DFT results

Σ3 (111)[1-10] STGB in fcc Al by r2SCAN -> minimum Al-Al distance 2.82 Å